- CuAu-I ordered InGaAs2 (P-4m2), C_{As}–H_{i} complex, chemically ordered alloy, most stable configuration at every charge state: HSE06 hybrid DFT (remark: not checked against measurements) lowest eigenvalue of the elastic dipole tensor in charge state 0 (positive for lattice expansion) -7.4 eV, intermediate eigenvalue of the elastic dipole tensor in charge state 0 (positive for lattice expansion) -6.5 eV, highest principal component of the elastic dipole tensor, P_max (charge state 0, positive for expansion of the host) 1.4 eV